Computed values

MnTaMoIr (No. 215)
functional: PET-OMat-S (machine-learned potential)
incompressibility: 226 GPa